Calculated properties

According to HSE06 on r2SCAN geometries, an O atom (bonded to 2 Ga and 1 Zn at 1.83 to 1.93 Å) in amorphous phase of In-Ga-Zn-O with 2:3:1 cation stoichiometry (defect-free, quenched sample 7) (remark: such values missed their lab check; a learned potential made the glass) has a ¹⁷O quadrupole coupling constant (C_Q) of 5.09 MHz.